Calculations on an As atom (bonded to 1 Ga at 2.52 Å and 2 In at 2.59 to 2.63 Å; 2.7 Å from the defect's centre; 1.9 Å into the In0.5Ga0.5As from the interface) at a Ga dangling bond (backed by two As and one O) with Si in place of the Ga (charge 0; 0.2 Å into the In0.5Ga0.5As from the interface) in a stack of Al2O3/cation-terminated In0.5Ga0.5As(001) with HSE06 (remark: one small model of the interface; the alloy is an ordered stand-in) yield an IAO atomic charge of arsenic in the electronic ground state of -0.22 e.